AgYSe$_{2}$ [P3m1] by r2SCAN => hole effective mass m$_{h}$* harmonically averaged over directions 0.523 m_0
SnGeSiO$_{6}$ [P2] by SevenNet-0 (machine-learned potential) => formation energy -1.9 eV atom⁻¹